DFT results

YSc2Cu2 [P4/mbm, #127] / r²SCAN / V/N 20 A^3/atom
La6RhIr [P-31c, #163] / r²SCAN / (ρλ)_max (worst transport axis) 35.8 ×10⁻¹⁶ Ω m²
NiRhAuSn [F-43m, #216] / r²SCAN / imaginary dielectric function ε_2 (interband only) at 0.5 eV 31 / imaginary dielectric function ε_2 (interband only) at 0.75 eV 23 / imaginary dielectric function ε_2 (interband only) at 1 eV 23 / imaginary dielectric function ε_2 (interband only) at 1.25 eV 19 / imaginary dielectric function ε_2 (interband only) at 1.5 eV 14 / imaginary dielectric function ε_2 (interband only) at 2 eV 14
SrAgGe2 [Pnma, #62] / r²SCAN / imaginary dielectric function ε_2 (interband only) at 0.5 eV 20 / imaginary dielectric function ε_2 (interband only) at 0.75 eV 17 / imaginary dielectric function ε_2 (interband only) at 1 eV 13 / imaginary dielectric function ε_2 (interband only) at 1.25 eV 13 / imaginary dielectric function ε_2 (interband only) at 1.5 eV 16 / imaginary dielectric function ε_2 (interband only) at 2 eV 13